[DFT (r2SCAN)] orthorhombic NiFe3P3 (Pnma, orthorhombic): V/N = 11.7 Å3/atom
[DFT (r2SCAN)] orthorhombic FeC3 (Immm, orthorhombic): formation energy per atom = 0.19 eV atom⁻¹